## KSrIrH6 [F-43m]
r2SCAN results
magnetization M: 0.00 μB/atom

## orthorhombic Cs₄Pb₃F₁₀ [Aea2]
a learned potential, harmonic, on a structure that the potential relaxed and DFT didn't results
MLIP-predicted lowest ω_opt(Γ) (< 0 if imaginary): -26 1/cm
MLIP highest zone-center phonon frequency without the non-analytical correction: 421 1/cm
minimum phonon frequency over cell-doubling q-points with a machine-learned interatomic potential (negative values denote imaginary frequencies): -26 1/cm
largest imaginary phonon frequency from a machine-learning potential (given as negative, 0 if none): -26 1/cm
highest phonon wavenumber calculated with a machine-learning force field: 421 1/cm

## tetragonal CsRb₂SiF₇ [P4/mbm]
r2SCAN, harmonic results
r2SCAN ratio of the top to the bottom of the first phonon gap (1 if gapless): 1.14
ω_max (r2SCAN): 786 1/cm
min. optical phonon freq. at Γ (DFT-r2SCAN, neg. if imag.): 52 1/cm
Rb phonon band center from r2SCAN: 83 1/cm
r2SCAN rms vibrational amplitude of Rb per Cartesian direction at 298 K: 0.134 angstrom
r2SCAN rms vibrational amplitude of Rb per Cartesian direction at 0 K: 0.0515 angstrom

## monoclinic Hg₂SO₄ [C2/c]
HSE06 results
calculated minimum vertical gap between the valence and conduction bands: 4.21 eV

## rhombohedral NaBi₂InO₆ [R3]
r2SCAN results
shear modulus G: 50.2 GPa
Young's modulus (Y): 130 GPa

## monoclinic Y(OH)₂Br [P2₁/m]
r2SCAN results
m*_DOS,e: 1.28 m_0
smallest principal value of the conduction-band effective mass tensor: 0.88 m_0
heaviest principal electron mass: 2.51 m_0
energy of the next band above the CBM at the same k-point, relative to the CBM: 0.77 eV
hole DOS mass: 2.56 m_0
hole effective mass in the lightest direction: 0.69 m_0

## orthorhombic ZrZnInAl [Pmmm]
r2SCAN results
phonon-limited resistivity at 300 K along the most conductive direction (r2SCAN): 7.10 uOhm cm
ratio of the largest to the smallest principal resistivity calculated with r2SCAN: 1.26
phonon contribution to the resistivity at 77 K (Ziman formula, r2SCAN meta-GGA): 1.05 uOhm cm
r2SCAN relative temperature coefficient of the electron-phonon resistivity, d(ln ρ)/dT, at 300 K: 0.371 % per K
r2SCAN Drude scattering time τ at 300 K: 21.6 fs
plasma energy ħω_p (r2SCAN): 5.42 eV

## CaZnGaSiP [P3m1]
r2SCAN results
energy above the convex hull of competing phases: 70 meV/atom